DFT results

amorphous Al$_{2}$O$_{3}$–crystalline Ir$_{3}$Tc interface, with 2 O/nm² at the interface
functional: r²SCAN with HSE06 band edges
remark: a learned potential made the glass; doubtful
hole injection barrier: 3.287 eV

SiO$_{2}$(amorphous)/HfO$_{2}$(largely crystalline) with a layer of 50% Sc–50% Te mixed oxide
functional: DFT (r2SCAN)
remark: a learned potential made the glass
threshold-voltage change (ΔV$_{TH}$): -0.511 V
thickness increase: 2.896 Å
excess energy per cation over the crystalline oxide: -0.095 eV

rhombohedral B (01$\bar{1}$2)/InSe (0001) [P$\bar{6}$m2] stack
functional: r²SCAN+rVV10
interface separation energy: 2.16 J/m^2
minimum atom–atom distance between film and substrate: 2.03 Å
potential step due to the interface dipole: 0.11 eV

crystalline Mo3WN4 on amorphous ZrO2 with 4.5 O/nm² between them
functional: DFT (r2SCAN)
remark: a learned potential made the glass; this method failed its lab check
effective work function of the metal on the dielectric: 4.870 eV